The (010) surface plane of NbCoP in No. 62 (thickness t = 7.1 Å) was studied in HSE (remark: doubtful: it includes the strain energy of another functional's geometry), where its γ_surf equals 2.79 J/m².
The (110) surface of WMn2Si in Fm-3m (4.1 Å film) was studied in PET-OMat-S (machine-learned potential), where its γ_surf equals 2.44 J/m².
The (11-20) surface plane of NiCu3 in No. 166 (thickness t = 3.7 Å) was studied in r²SCAN, where its γ_surf equals 1.99 J/m².
Within SevenNet-0 (machine-learned potential), the (010) surface plane of Hf2TiIrO8 in No. 35 (thickness t = 10.1 Å) is found to have a γ_surf of 0.82 J/m².
The (10-11) surface plane of W4Ni9 in No. 166 (thickness t = 3.9 Å) was studied in MEAM (force field), where its γ_surf equals 1.11 J/m².
The (001) surface plane of LaPtGe2 in No. 63 (thickness t = 11.0 Å) was studied in r²SCAN, where its γ_surf equals 1.01 J/m².
The (10-10) surface of Li2BaMg2Si2 in R-3m (3.9 Å film) was studied in HSE (remark: doubtful: it includes the strain energy of another functional's geometry), where its γ_surf equals 0.84 J/m².
The (100) surface plane of YInV2O8 in No. 119 (thickness t = 3.5 Å) was studied in GGA-PBEsol, where its γ_surf equals 0.63 J/m².